DFT results

| compound | space group | method | V/N [Å³/atom] |
|---|---|---|---|
| KGeON | Pca2₁, no. 29 | HSEsol | 15 |